compound; symmetry; system; theory; remark; result
Ge1 Si2 Sn2; R3m; -; GGA-PBEsol; -; density of electronic states g(E) within roughly 0.2 eV on either side of the Fermi level 0.041 states/eV per atom
Hf3ZrSi4S4; I4mm; -; CHGNet 0.3.0+D3(BJ) (machine-learned potential); -; cell volume per atom 16.4 Å^3/atom
Mo1 O6 Ta1 V2; R3; +1% uniaxial strain along [0001]; GGA-PBE; -; "unit cell dimension a 4.875 Å; c-axis lattice parameter 15.50 Å; mass density 7.416 g/cm3; mean nearest-neighbour (NN) spacing 2.007 Å; shortest bond length from Ta to its first coordination sphere 2.074 Å; longest Ta bond length in the first coordination shell 2.151 Å"
MnP-type NiSi; Pnma; +1% uniaxial strain along [010], other dimensions held; LDA (VWN); -; density of electronic states g(E) within roughly 0.2 eV on either side of the Fermi level 0.256 states/eV per atom
Co1 Ni1 Si4; P4/mmm; -1% uniaxial strain along [001]; GGA-PBE; -; lowest zone-center optical phonon frequency (negative if imaginary) 170.4 cm^-1
In4YSc3N8; P3m1; -2% biaxial strain in the (11-20) plane; SevenNet-0 (machine-learned potential); -; "E_strain 5.471 meV/atom; average in-plane stress (tensile positive) -2.660 GPa"
Al1 As1 In2 Sb2; P3m1; -1.2% biaxial strain in the (0001) plane; PET-MAD-S 1.6 (machine-learned potential); -; cell volume per atom 30.3 Å^3/atom
KNbO3; Amm2; started as Pm; MACE-MPA-0 (machine-learned potential); -; relative energy E_rel (reference: Amm2 structure) 0.00 meV/atom
Hf3Si3N8; Imm2; at 16 GPa; PET-OMAD-S+D3(BJ) (machine-learned potential); -; cell volume per atom 10.1 Å^3/atom
La1 Ni2 S6 Sr1; Fm-3m; -; GGA-PBEsol; -; E_form -0.98 eV per atom
B2 ZrRu; -; -1.2% biaxial strain in the (001) plane; LDA; without LO-TO splitting; highest-frequency Γ mode without LO–TO splitting 202 cm^-1
N3 Nb2 Zr1; Immm; -1% biaxial strain in the (001) plane; r²SCAN; -; "longest Zr bond length in the first coordination shell 2.202 Å; εzz (z normal to the (001) plane) 1.012 %"
Cd4Se3Te; R-3m; -; GGA-PBE; -; density of electronic states g(E) within roughly 0.2 eV on either side of the Fermi level 0.216 states/eV per atom
Co4GeSi3; P21; at 5 GPa; SevenNet-0 (machine-learned potential); -; cell volume per atom 11.0 Å^3/atom
Hf4 N5 Zr1; R-3m; -0.5% uniaxial strain along [11-20]; GGA-PBEsol; -; "density of electronic states g(E) within roughly 0.2 eV on either side of the Fermi level 0.324 states/eV per atom; E_strain 0.306 meV/atom; uniaxial stress (tension positive) -1.685 GPa"
Mn2PBr; Cm; -2% uniaxial strain along [100]; r²SCAN; -; magnetic moment 0.00 μB/atom